First-principles data

PBE+D3 predicts that ordered In0.25Ga0.75Se (space group Cm) (uniaxially strained by +1.5% along [100]) has a direction-averaged hole mass mh (harmonic mean) of 0.212 m₀.
DFT (LDA) predicts that O8 Si1 Zr3 (space group Amm2) (remark: doubtful) has a direction-averaged hole mass mh (harmonic mean) of 2.078 m₀.
LDA+U predicts that ordered Cd0.5Zn0.5Se (space group P63mc) (+3% biaxial strain parallel to (0001)) has a direction-averaged hole mass mh (harmonic mean) of 0.171 m₀.
rev-vdW-DF2 gives ordered Hf0.5Zr0.5O2 (space group P21/m) (remark: doubtful) a direction-averaged hole mass mh (harmonic mean) of 1.420 m₀.
DFT (r2SCAN) gives Ba1 Ca1 Mo1 O8 W1 (space group I-4) (remark: doubtful) a direction-averaged hole mass mh (harmonic mean) of 2.622 m₀.
rVV10 predicts that Al1 B5 P6 (space group P-62m) has a direction-averaged hole mass mh (harmonic mean) of 0.687 m₀.
PW91 predicts that Al2 Ga1 In1 O6 (space group R3) has a direction-averaged hole mass mh (harmonic mean) of 1.829 m₀.
DFT-PBEsol gives BaPbHf2O6 (space group P4/mmm) (remark: doubtful) a direction-averaged hole mass mh (harmonic mean) of 1.594 m₀.
DFT (r2SCAN) predicts that Mo1 S2 Se2 W1 (space group Pm) (-1.5% biaxial strain parallel to (001)) has a direction-averaged hole mass mh (harmonic mean) of 0.871 m₀.
r²SCAN+D3(BJ) gives S4 Sn1 Ti1 (space group P3m1) (remark: doubtful) a direction-averaged hole mass mh (harmonic mean) of 0.285 m₀.
r²SCAN+rVV10 predicts that ordered Hf0.5Ti0.5S2 (space group P3m1) has a direction-averaged hole mass mh (harmonic mean) of 0.698 m₀.
DFT (r2SCAN) gives Cl3 Na1 Tl1 (space group Fm-3m) a direction-averaged hole mass mh (harmonic mean) of 0.595 m₀.
rVV10 predicts that Bi1 Ge1 Sb1 Te4 (space group R-3m) (under 4 GPa pressure) (remark: doubtful: the gap is so narrow that the bands may be inverted) has a direction-averaged hole mass mh (harmonic mean) of 0.027 m₀.
DFT (LDA) gives As1 Ga7 P6 (space group Imm2) (uniaxially strained by -2% along [100]) a direction-averaged hole mass mh (harmonic mean) of 0.192 m₀.
DFT-PBE predicts that Ba2CaHf3O9 (space group Amm2) (-1.2% uniaxial strain along [100]) has a direction-averaged hole mass mh (harmonic mean) of 1.335 m₀, an elastic strain energy of 1.980 meV per atom and a σ (uniaxial, tension positive) of -3.508 GPa.
RPBE predicts that O7 Ta2 Zn2 (space group Fd-3m) has a direction-averaged hole mass mh (harmonic mean) of 1.323 m₀.
DFT-PBE predicts that Ba1 Cs1 I3 (space group Pm-3m) (remark: doubtful) has a direction-averaged hole mass mh (harmonic mean) of 1.621 m₀.
PBE+D3(BJ) predicts that S1 Sb2 Se1 Te1 (space group R3m) (+0.75% biaxial strain parallel to (0001)) has a direction-averaged hole mass mh (harmonic mean) of 0.191 m₀, an elastic strain energy of 0.813 meV per atom and an average in-plane stress (tensile positive) of 0.657 GPa.
SCAN predicts that Ba1 Hf1 O6 Sr1 Zr1 (space group F-43m) (remark: doubtful) has a direction-averaged hole mass mh (harmonic mean) of 1.261 m₀.
DFT (r2SCAN) predicts that Al2 Ga1 S6 Sc1 (space group R3) has a direction-averaged hole mass mh (harmonic mean) of 0.973 m₀.
DFT (r2SCAN) gives Ge1 O6 Ti2 Zn1 (space group R3) (-3% (0001) biaxial strain, out-of-plane dimension fixed) a direction-averaged hole mass mh (harmonic mean) of 3.664 m₀ and an average in-plane stress (tensile positive) of -13.96 GPa.
r²SCAN+D3(BJ) predicts that In8 S1 Se6 Te1 (space group Cm) (+1.6% (100) biaxial strain, out-of-plane dimension fixed) has a direction-averaged hole mass mh (harmonic mean) of 0.209 m₀.
PBE+D3 predicts that Li2 Mg1 O6 Si2 (space group R-3) has a direction-averaged hole mass mh (harmonic mean) of 2.660 m₀.
PBE+D3(BJ) predicts that Al1 As4 Ga4 P1 (space group I-4m2) has a direction-averaged hole mass mh (harmonic mean) of 0.142 m₀.
optB88-vdW gives In3GaTe2S2 (space group P3m1) (-0.75% biaxial strain in the (0001) plane) a direction-averaged hole mass mh (harmonic mean) of 0.197 m₀, an elastic strain energy of 0.677 meV per atom and an average in-plane stress (tensile positive) of -0.497 GPa.
DFT-PBEsol gives ordered K0.75Li0.25Ge (space group Pnma) (remark: doubtful) a direction-averaged hole mass mh (harmonic mean) of 0.749 m₀.
SCAN gives ZrO2 (space group C2/m) (on the lattice of TiO2) (remark: doubtful: a control may not isolate what it is meant to, or may not be quite as described) a direction-averaged hole mass mh (harmonic mean) of 3.621 m₀.
DFT-PBEsol predicts that Al3 As3 In2 P2 (space group R3m) has a direction-averaged hole mass mh (harmonic mean) of 0.222 m₀.
MS2 gives ordered Sc0.5In0.5N (space group P4/mmm) (uniaxially strained by +1.5% along [001]) a direction-averaged hole mass mh (harmonic mean) of 0.511 m₀, an elastic strain energy of 1.877 meV per atom and a σ (uniaxial, tension positive) of 3.558 GPa.
rev-vdW-DF2 predicts that ordered MoSe0.5Te1.5 (space group P3m1) (+0.75% biaxial strain parallel to (0001)) has a direction-averaged hole mass mh (harmonic mean) of 1.534 m₀, an elastic strain energy of 1.250 meV per atom and an average in-plane stress (tensile positive) of 1.196 GPa.
DFT (r2SCAN) predicts that Ga5AlN6 (space group P3m1) has a direction-averaged hole mass mh (harmonic mean) of 0.558 m₀.
vdW-DF-cx gives Ba1 Ca2 O9 Sn3 (space group P4/mmm) (remark: doubtful) a direction-averaged hole mass mh (harmonic mean) of 1.512 m₀.